compound  symmetry  theory  E_iso [GPa]  aggregate Poisson's ratio  elastic modulus C11 [GPa]  elastic modulus C12 [GPa]  elastic modulus C13 [GPa]  elastic modulus C33 [GPa]  experimental value
rock-salt TaC  Fm-3m  r2SCAN  568  0.224  755  136  136  755  Young's modulus = 560 GPa, Poisson's ratio = 0.24 (298 K), C11 = 595 GPa (B1, single crystal, ultrasonics), C12 = 150 GPa (B1, single crystal, neutron data)